a-InGaZnO4, Ga atom (bonded to 4 O; 3.96 Å from the defect) at an O vacancy holding one H (charge -1; as H on metal; the missing O was bonded to 3 In and 1 Ga; nearest metals Ga at 1.5 Å, Zn at 1.9 Å, Ga at 2.2 Å, Zn at 3.2 Å and Ga at 3.3 Å) by r²SCAN (remark: such values missed their lab check; a learned potential made the glass; metals trap two of the electrons, and in HSE06 such forms are almost never as stable as charge +1) => ⁷¹Ga quadrupolar coupling constant C_Q -14.2 MHz, quadrupole asymmetry parameter η 0.57